monoclinic PbCl₂ (lead chloride) (P2₁/m, no. 11) by vdW-DF2 => min. optical phonon freq. at Γ (imag. as negative) 38.78 cm^-1
cubic MgCd₃Se₄ (P4̄3m, no. 215) by r2SCAN => volumetric mass density 4.988 g/cc, average nearest-neighbor distance 2.605 Å, unit-cell edge length a 6.087 Å, average bond length from Mg to its 4 closest atoms 2.574 Å, average bond length from Cd to its 4 closest atoms 2.657 Å